bare AlN(10-10), O atom (bonded to N, and to Al of the surface) of intact adsorbed N2O, coverage 1.08 per nm² by r²SCAN+rVV10 => O–N bond length 1.36 angstrom, O–Al bond length to the surface 1.80 angstrom, z coordinate relative to the highest non-hydrogen atom of the slab without adsorbate 1.8 angstrom